KTaO3 (space group #12), neutral K monovacancy, 30-atom host supercell by DD-RSH-CAM -> calculated E_LUMO − E_HOMO 5.062 eV, net spin magnetic moment per cell 1 Bohr magnetons, maximum local spin moment 0.552 Bohr magnetons
Sn4S6SeTe (space group R3m), neutral Te-on-S antisite (site 1 of 2), 24-atom cell by DFT-HSE06 -> calculated maximum gap around the Fermi energy 0.431 eV, calculated E_LUMO − E_HOMO 0.431 eV
SrI2 (space group #166), freestanding sheet, layer count 1 by rVV10 -> effective mass of electrons 0.59 m0
cubic perovskite KCuF3, Cl-for-F substitution, 8.33% Cl-doped by DFT-PBEsol -> average DOS within approximately ±0.4 eV of the Fermi level 0.322 states/eV per atom
NbCoP (010) surface (space group #62), 5.4 Å slab by DFT-HSE06 -> WF 4.41 eV
LaCoPdSb2 (space group #129) by MACE-MPA-0 (machine-learned potential) -> K_0 90 GPa
K2ScRuO6 (space group #225), neutral Sc-on-K antisite, 40 atoms per supercell, pure elements as reference by mBEEF (remark: doubtful: it includes the strain energy of another functional's geometry) -> defect formation energy -4.71 eV
Zr3TiB2 (space group Cm) by HISS -> calculated bandgap 0.00 eV
TaW3N4 (space group #187), S-for-N substitution (next to 3 Ta and 3 W), 1 of 16 replaced by DFT-PBEsol -> average DOS within approximately ±0.4 eV of the Fermi level 0.436 states/eV per atom
TiAl2 (space group I41/amd), Mo substituting for Al (next to 8 Al and 4 Ti), 1 in 16 by HLE17 -> average DOS within approximately ±0.4 eV of the Fermi level 0.535 states/eV per atom
NbNi3 (0001) surface (space group #166), 12.8 Å slab by DFT-PBEsol -> calculated bandgap 0.00 eV
HfRuNiZn (space group #47) by DFT-r2SCAN -> average DOS within approximately ±0.4 eV of the Fermi level 0.243 states/eV per atom
Pb4Sn4Se2Te3S3 (space group #12) by DFT-HSE06 -> mean atomic volume 29.2 Å³/atom
Zr3Si3N8 (space group #146), C-for-N substitution (next to 3 Zr), 1 of 16 replaced by DFT (LDA) -> net spin magnetic moment per cell 0.999 Bohr magnetons, maximum local spin moment 0.188 Bohr magnetons
TaNb2 (001) surface (space group #139), 4.9 Å slab by HISS+SOC -> calculated bandgap 0.00 eV
H2Ti6O13 (space group #12), neutral O monovacancy (site 6 of 7), 42 atoms per supercell, pure elements as reference by DFT-HSE06 -> defect formation energy 5.41 eV
Y2Ag2Sn (space group P4/mbm), (100) surface, 7.6 Å film by DFT-r2SCAN -> surface energy γ 1.07 J/m2
WCo3Al2 (space group P4/mmm) by DFT-PBEsol -> average DOS within approximately ±0.2 eV of the Fermi level 0.470 states/eV per atom
ordered HfS1.2Te0.8 (space group #156), Se-for-S substitution (site 2 of 6), 1 of 18 replaced by HSE06+D3(BJ) (remark: doubtful: the average over energy may be far from the value at the Fermi level itself, and can even change the other way) -> average DOS within approximately ±0.4 eV of the Fermi level 0.130 states/eV per atom
Sc5Bi (010) surface (space group #65), 20.9 Å slab by DFT-PBEsol -> surface energy γ 1.51 J/m2
Ti3Bi (100) surface (space group #140), 10.7 Å slab by DFT-HSE06 (remark: doubtful: it includes the strain energy of another functional's geometry) -> surface energy γ 1.22 J/m2
B2 CoFe (space group #221), As-for-Fe substitution, 1 of 16 replaced by DFT-r2SCAN -> average DOS within approximately ±0.4 eV of the Fermi level 0.437 states/eV per atom, spin polarization near the Fermi level -39.99 %, net spin magnetic moment per cell 74.01 Bohr magnetons, maximum local spin moment 3.116 Bohr magnetons
Ir2Ni, (001) surface slab, around 12 Å thick, {110} surface in the parent cubic setting, substitutional Rh on the outermost Ir sites by DFT (LDA) -> WF 4.64 eV
Lu2MoO6 (101) surface (space group #121), 3.9 Å slab by WC -> ionization potential 6.50 eV
CaAu8Al4 (space group #12), neutral Al monovacancy, 26-atom host supercell by DFT-r2SCAN -> average outward breathing displacement of the defect's nearest neighbours -0.037 Å, maximum displacement of a host atom from its unrelaxed position 0.168 Å
InSe2 (space group C2/m), sheet, 3 layers by rVV10 -> ionization potential 5.62 eV
Ba3CaGa3 (space group #194) by r²SCAN+SOC -> average DOS within approximately ±0.4 eV of the Fermi level 0.551 states/eV per atom
SiSn (space group P4322), (001) surface, 8.9 Å film, hydrogen-capped by DFT-HSE06 -> calculated direct gap E_g,dir 1.879 eV
A15 Mo3Ge, Ta-for-Ge substitution, 1 of 8 replaced by DFT-r2SCAN -> lattice constant a 4.956 Å, mean dopant–neighbour distance over the 12 closest atoms 2.807 Å, relative change in volume per atom 1.340 %
CaRhSb2 (space group R3m), Bi substituting for Sb (site 2 of 2), 1 in 16 by DFT (LDA) -> average DOS within approximately ±0.4 eV of the Fermi level 0.426 states/eV per atom
Sr2CuNiGeSi (space group #25) by MACE-MPA-0 (machine-learned potential) (remark: doubtful: it relaxed to a cell whose proportions differ from the given one's by over 8%) -> mean atomic volume 23.6 Å³/atom
MgAg2I4 (space group #121) by PBEsol+D3(BJ) -> effective mass of electrons 0.22 m0